Crystal	Space group	Case	Method	Result
Cd4SnS5	I4/mmm	(110) surface, 10.9 Å film	DFT-PBEsol	density of states within about 0.2 eV of the Fermi level 0.138 states/eV per atom
NbCoAl(100) surface	No. 62	9.0 Å film	DFT-HSE06	density of states within about 0.2 eV of the Fermi level 0.482 states/eV per atom
LaPd2Sn2(010) surface	No. 12	10.2 Å film	DFT-HSE06	density of states within about 0.2 eV of the Fermi level 0.432 states/eV per atom
CoPtCuAl5	P4mm	-	DFT-r2SCAN	density of states within about 0.2 eV of the Fermi level 0.323 states/eV per atom; spin polarisation near the Fermi level 10.76 %; largest spin moment on one atom 0.867 μB
CsCl-type ScZn(110) surface	-	4.7 Å film	DFT (LDA)	density of states within about 0.2 eV of the Fermi level 1.531 states/eV per atom
LuAu4	I4/m	(110) surface, 14.1 Å film	DFT (LDA)	density of states within about 0.2 eV of the Fermi level 0.361 states/eV per atom
ZrMoGe(001) surface	No. 62	16.6 Å film	DFT-r2SCAN	density of states within about 0.2 eV of the Fermi level 0.549 states/eV per atom
RuB(10-10) surface	No. 194	12.3 Å film	WC	density of states within about 0.2 eV of the Fermi level 0.432 states/eV per atom